DFT results

crystal, symmetry, system, method, remark, result, experimental value
LiH₂OCl, Pmma, "Se_Cl defect, 1 in 8", r2SCAN, -, ΔE_sub 3.3 eV, -
MnV2ZrO6, R3, -, MS1, -, max. atomic spin moment ms 4.477 Bohr magnetons, -
Sr4InAu3N4, I4mm, -, PBEsol, -, electronic density of states near the Fermi level (within about 0.4 eV) 0.761 states/eV per atom, -
La2AgSi, P21/m, -, PBEsol, -, atomic volume 26 Å3/atom, -
BeZnS₂(100), Pna2₁, 15.5 Å film, HSE06, -, theoretical minimum direct energy gap 4.325 eV, -
Y₃Rh₂Au₃(101̄0), P6̄2m, 18.5 Å film, r2SCAN, -, nearest-neighbor distance averaged over all atoms 2.810 angstrom; geometric slab thickness excluding atomic radii 16.98 angstrom; shortest interatomic distance d_min 2.736 angstrom, -
Pb₂CdSeTe₂, P3̄m1, "V_Te× defect, 24-atom cell", HSE06, -, theoretical largest gap near EF 0.461 eV; theoretical ε(lowest unoccupied) − ε(highest occupied) 0.326 eV, -
TiVAl₂, I4/mmm, "v_Al× defect, 36-atom cell, from the pure elements", PET-OMat-S (machine-learned potential), -, energy of formation 2.6 eV, -
TiPd₂, I4/mmm, "Ni_Pd defect, 1 in 18", PET-OMat-S (machine-learned potential), -, ΔE_sub 0.4 eV, -
Al₂AsSb, Cm, "V_Al× defect (next to 2 Al, 4 As and 2 Sb), 32-atom cell", PBEsol, -, electronic density of states near the Fermi level (within about 0.4 eV) 0.373 states/eV per atom, -
Ga₃Al₂As₂Sb₃(100), I4̄m2, 6.3 Å film, PBEsol+D3(BJ), doubtful: it includes the strain energy of another functional's geometry, E_surf 0.9 J/m^2, -
NiAgCu₃, Cm, -, PBEsol, -, atomic volume 12 Å3/atom, -
YNi₃Zn₂, Cmmm, "Oᵢ× defect, 36-atom cell, from the pure elements", LDA, doubtful: it includes the strain energy of another functional's geometry, energy of formation -2.7 eV, -
Y2ScGa9, P4/mmm, "neutral Ga vacancy (site 3 of 4), 48-atom cell, from the pure elements", r2SCAN, -, energy of formation 0.7 eV, -
Cd6Zn6S9TeSe2, P31m, -, r2SCAN, -, electron effective mass m* 0.16 m0, -
rock-salt lead telluride, -, "V_Te× defect, 32-atom cell, Te-rich", r2SCAN, doubtful, energy of formation 2.3 eV, -
CaNb₆Sn₆, P6/mmm, "Al_Sn defect (site 2 of 3), 1 in 18", r2SCAN, -, ΔE_sub 0.5 eV, -
GeO, -, "S substituting for O in a sheet, 1 in 16", r2SCAN, doubtful, electron affinity χ 2.9 eV, -
Cs₂TlVSe₄(100), I4̄2m, 8.4 Å film, HSE06, -, nearest-neighbor distance averaged over all atoms 2.701 angstrom; geometric slab thickness excluding atomic radii 6.901 angstrom; shortest interatomic distance d_min 2.250 angstrom, -
Mo₃Se₄, R3̄, -, HSE06, -, theoretical largest gap near EF 1.454 eV; theoretical ε(lowest unoccupied) − ε(highest occupied) 0.124 eV, "band gap = 0 eV (Chevrel phase, a metal, no gap)"
Ba3MoO6, C2/m, -, PBEsol, -, lowest ω_opt(Γ) (< 0 if imaginary) 57.14 cm^-1, -
Sr₂ScNbO₆, C2/m, "Oᵢ× defect, 30-atom cell, from the pure elements", r²SCAN+rVV10, doubtful: it includes the strain energy of another functional's geometry, energy of formation 0.9 eV, -
Cs₂LiSb, Cmcm, -, PBEsol, -, electron effective mass m* 0.19 m0, -
MgCd₄S₃Se₂, Cm, "Mn_Cd defect (next to 4 Se), 1 in 12", r2SCAN, -, ΔE_sub -0.4 eV, -